DFT results

At the r2SCAN meta-GGA level, one Na interstitial in carbon-doped oxide (SiCOH) with a methyl-to-Si ratio of 1/3 (charge state +1, averaged over the lowest-energy site in each cell) (remark: this method missed its lab check; the glass is a bond-switching model) shows a shortest interatomic distance from Na of 2.33 Å.

According to r2SCAN meta-GGA, O vacancy with added H near the amorphous Al₂O₃/amorphous SiO₂ interface (z = 1.2 Å into amorphous Al₂O₃, with z = 0 at interface 1) (remark: one site in one model; the passivant doesn't stay bonded at the defect; includes a wider rearrangement of the stack; the same calculation in HSE06 missed its lab check) has a defect level (+3/+1) above EV of a-Al₂O₃ of 1.39 eV.